Calculations on tetragonal Ga8P7Sb [No. 121] (+1.6% biaxial strain in the (001) plane) with DFT-r2SCAN yield an average volume per atom of 22 Å³ per atom.